| Compound | Symmetry | Case | Functional | Remark | Result | experiment |
|---|---|---|---|---|---|---|
| O6Sn2Tc | Pbcn | - | r²SCAN | - | formation energy -1.76 eV/atom | - |
| Ta3Ru5 | Cmmm | - | r²SCAN | - | theoretical band gap 0.00 eV | - |
| W4Sb2Se11 | P312 | - | HSE06 | - | theoretical least direct gap 0.99 eV; theoretical band gap with spin-orbit coupling 0.79 eV | - |
| BN2Sc | I-42d | - | derived from r²SCAN and from AFQMC on cohesion (with the RPA's size correction) | - | cohesive energy per volume by AFQMC 0.713 eV/Å³ | - |
| Al4B11Be5KO28 | P2 | (10-1) slab | r²SCAN | perhaps lowered by a distortion | surface energy 1.39 J/m2 | - |
| Ni3O4 | Cmmm | - | r²SCAN | - | density 5.84 g/cm³; energy above competing phases 10 meV/atom; cohesive energy 4.73 eV/atom | - |
| magnesium metasilicate (MgSiO3) | Cc | - | r²SCAN | - | shear modulus 22 GPa; Young's modulus 58 GPa | MgSiO3 (perovskite, Pnma): shear modulus = 175 GPa (298 K); MgSiO3 (phase not stated): Young's modulus = 90 GPa (ceramic) |
| Mg4VO5 | P-3m1 | - | r²SCAN | - | volume 9.4 Å³/atom | - |
| VCo3Be2 | Pmma | - | r²SCAN | - | formation energy -0.21 eV/atom | - |
| AuIrO4 | C2/m | - | r²SCAN+rVV10 | the magnetic order is undecided | largest atomic moment 0.26 μB; magnetisation 0.05 T; size of the spin polarisation at Fermi level 16 %; lead of parallel spins over the best other order 2 meV per magnetic atom | - |
| Li5Ni2Sc2RuO10 | C2 | - | r²SCAN+U | - | formation energy -2.29 eV/atom | - |
| AsCoScTe | P3m1 | - | r²SCAN | - | formation energy -0.76 eV/atom | - |